Computed values

Q: What does DFT-r2SCAN give for an O atom (bonded to 1 In and 2 Ga; 2.56 Å from the defect) at an O vacancy holding one H (charge +1; as H on metal; the missing O was bonded to 3 In and 1 Ga; nearest metals In at 2.2 Å, Ga at 2.3 Å, In at 2.3 Å, In at 2.7 Å and Ga at 3.6 Å) in amorphous InGaZnO4 (remark: not checked against measurements; a learned potential made the glass; without the cell's charged background, about 0.2 eV higher per unit of positive charge; with the core hole its sign may differ)?
A: The initial-state O 1s binding-energy shift (relative to its element's mean in the defect-free film) is -0.19 eV and the initial-state O 1s binding-energy shift (relative to the same atom without the defect) is -0.22 eV.

Q: What does DFT-r2SCAN give for an O atom (bonded to 2 In and 1 Zn; 2.69 Å from the defect) at an O vacancy holding one H (charge -1; as H on metal; the missing O was bonded to 1 In, 1 Ga and 1 Zn; nearest metals Ga at 1.8 Å, Zn at 2.1 Å, In at 2.7 Å, In at 3.0 Å and Zn at 3.0 Å) in a-In–Ga–Zn–O with cation ratio In:Ga:Zn = 5:1:6 (remark: not checked against measurements; a learned potential made the glass; it may ionize in a larger cell; metals trap two of the electrons, and in HSE06 such forms are almost never as stable as charge +1; includes a lasting rearrangement of the glass; without the cell's charged background, about 0.2 eV higher per unit of positive charge; with the core hole its sign may differ)?
A: The initial-state O 1s binding-energy shift (relative to its element's mean in the defect-free film) is -0.32 eV and the initial-state O 1s binding-energy shift (relative to the same atom without the defect) is -0.08 eV.

Q: What does DFT-r2SCAN give for an O atom (bonded to 1 In and 3 Zn; 3.42 Å from the defect) at interstitial H (charge -1; as a hydroxyl; nearest metals Zn at 2.0 Å, Zn at 2.2 Å, Zn at 2.6 Å, In at 2.6 Å and Zn at 2.7 Å) in amorphous oxide of In and Zn in the atomic ratio 1:3 (remark: not checked against measurements; a learned potential made the glass; it may ionize in a larger cell; metals trap two of the electrons, and in HSE06 such forms are almost never as stable as charge +1; without the cell's charged background, about 0.2 eV higher per unit of positive charge; with the core hole its sign may differ)?
A: The initial-state O 1s binding-energy shift (relative to its element's mean in the defect-free film) is -0.31 eV and the initial-state O 1s binding-energy shift (relative to the same atom without the defect) is -0.28 eV.

Task: estimate the DFT-r2SCAN result for an O atom (neighbours In at 2.16 Å (which has 5 O), In at 2.16 Å (5 O), In at 2.23 Å (5 O), In at 2.28 Å (5 O); 2.29 Å from the defect) at an O vacancy (charge +2; the missing O was bonded to 4 In; nearest metals In at 2.2 Å, In at 2.4 Å, In at 2.4 Å, In at 2.7 Å and In at 4.0 Å) in amorphous In2O3 (remark: not checked against measurements; a learned potential made the glass; without the cell's charged background, about 0.2 eV higher per unit of positive charge; with the core hole its sign may differ).
Answer: initial-state O 1s binding-energy shift (relative to its element's mean in the defect-free film) 0.72 eV and initial-state O 1s binding-energy shift (relative to the same atom without the defect) 0.54 eV

Task: estimate the DFT-r2SCAN result for an O atom (bonded to 1 In, 1 Ga and 2 Zn; 2.91 Å from the defect) at an O vacancy (charge 0; the missing O was bonded to 1 In, 1 Ga and 1 Zn; nearest metals Ga at 1.6 Å, Zn at 1.7 Å, In at 2.3 Å, In at 3.0 Å and Zn at 3.1 Å) in a-In–Ga–Zn–O with cation ratio In:Ga:Zn = 4:2:3 (remark: not checked against measurements; a learned potential made the glass; with the core hole its sign may differ).
Answer: initial-state O 1s binding-energy shift (relative to its element's mean in the defect-free film) -0.02 eV and initial-state O 1s binding-energy shift (relative to the same atom without the defect) -0.18 eV

Task: estimate the DFT-r2SCAN result for an O atom (bonded to 2 In, 1 Ga and 1 Zn; 3.90 Å from the defect) at interstitial H (charge +1; as a hydroxyl; nearest metals In at 2.5 Å, In at 2.6 Å, In at 2.7 Å, In at 2.9 Å and In at 3.1 Å) in a-In–Ga–Zn–O with cation ratio In:Ga:Zn = 10:1:1 (remark: not checked against measurements; a learned potential made the glass; includes a lasting rearrangement of the glass; without the cell's charged background, about 0.2 eV higher per unit of positive charge; with the core hole its sign may differ).
Answer: initial-state O 1s binding-energy shift (relative to its element's mean in the defect-free film) 0.13 eV and initial-state O 1s binding-energy shift (relative to the same atom without the defect) -0.18 eV

Task: estimate the DFT-r2SCAN result for an O atom (bonded to 2 Ga and 1 Zn; 3.08 Å from the defect) at interstitial H (charge +1; as a hydroxyl; nearest metals Zn at 2.2 Å, Zn at 2.5 Å, In at 2.6 Å, In at 2.8 Å and In at 2.8 Å) in a-In–Ga–Zn–O with cation ratio In:Ga:Zn = 1:1:2 (remark: not checked against measurements; a learned potential made the glass; without the cell's charged background, about 0.2 eV higher per unit of positive charge; with the core hole its sign may differ).
Answer: initial-state O 1s binding-energy shift (relative to its element's mean in the defect-free film) 0.02 eV and initial-state O 1s binding-energy shift (relative to the same atom without the defect) 0.31 eV

Q: What does DFT-r2SCAN give for an O atom (bonded to 3 In and 1 Zn; 3.45 Å from the defect) at an O vacancy (charge +2; the missing O was bonded to 2 In, 1 Ga and 1 Zn; nearest metals Zn at 2.2 Å, Ga at 2.4 Å, In at 2.4 Å, In at 2.6 Å and Zn at 3.5 Å) in amorphous In-Ga-Zn oxide (In:Ga:Zn = 2:1:1) (remark: not checked against measurements; a learned potential made the glass; without the cell's charged background, about 0.2 eV higher per unit of positive charge; with the core hole its sign may differ)?
A: The initial-state O 1s binding-energy shift (relative to its element's mean in the defect-free film) is 0.13 eV and the initial-state O 1s binding-energy shift (relative to the same atom without the defect) is 0.21 eV.

Q: What does DFT-r2SCAN give for an O atom (bonded to 2 Ga and 1 Zn; 2.95 Å from the defect) at an O vacancy (charge +2; the missing O was bonded to 2 In and 1 Zn; nearest metals In at 2.3 Å, In at 2.4 Å, Zn at 2.8 Å, In at 2.8 Å and In at 3.1 Å) in a-In–Ga–Zn–O with cation ratio In:Ga:Zn = 2:1:2 (remark: not checked against measurements; a learned potential made the glass; without the cell's charged background, about 0.2 eV higher per unit of positive charge; with the core hole its sign may differ)?
A: The initial-state O 1s binding-energy shift (relative to its element's mean in the defect-free film) is 0.31 eV and the initial-state O 1s binding-energy shift (relative to the same atom without the defect) is 0.42 eV.

Q: What does DFT-r2SCAN give for an O atom (bonded to 3 In; 2.94 Å from the defect) at an O vacancy (charge 0; the missing O was bonded to 2 In and 1 Ga; nearest metals Ga at 1.7 Å, In at 1.9 Å, In at 2.0 Å, Ga at 3.7 Å and In at 3.7 Å) in amorphous oxide of In and Ga in the atomic ratio 1:1 (remark: not checked against measurements; a learned potential made the glass; the structure isn't a minimum in HSE06; with the core hole its sign may differ)?
A: The initial-state O 1s binding-energy shift (relative to its element's mean in the defect-free film) is -0.29 eV and the initial-state O 1s binding-energy shift (relative to the same atom without the defect) is 0.18 eV.